Computed values

compound  symmetry  case  functional  remark  Si-29 contact hyperfine constant [MHz]  ²⁹Si anisotropic HFCC A_aniso (A∥ = A_iso + 2A_aniso) [MHz]
silicon  -  single vacancy complexed with an interstitial fluorine atom, charge 0, spin 1/2, about Cs symmetry, nucleus: Si with 4 Si at 2.36 Å, 5.85 Å from the atom with the most spin, mean of 2 alike  r²SCAN on HSE06 geometries  the isotropic part lacks core polarization  -18.5  -2.16
4H-silicon carbide  -  chlorine on the carbon site complexed with a vacancy on the carbon sublattice, 4H polytype, charge +2, spin 1/2, on the quasi-cubic site of C and the quasi-cubic site of C, about C1 symmetry, nucleus: Si with 3 C at 1.87 to 1.91 Å and 1 Si at 2.62 Å, 3.2 Å from the atom with the most spin  r²SCAN on HSE06 geometries  the isotropic part lacks core polarization  -213  -23.9
alpha-quartz SiO2  P3221  C on Si's site next to Ge on Si's site, charge +1, spin 1/2, about C1 symmetry, nucleus: Si with 4 O at 1.61 to 1.62 Å, 3.49 Å from the atom with the most spin  HSE06  the isotropic part lacks core polarization  1.88  -0.45
beta-silicon nitride  -  carbon on the silicon site complexed with oxygen on the nitrogen site, charge -2, spin 1/2, on the N site with 3 Si at a mean 1.74 Å, about C1 symmetry, nucleus: Si with 4 N at 1.74 to 1.76 Å, 2.92 Å from the atom with the most spin  HSE06  the isotropic part lacks core polarization  -33.4  -2.78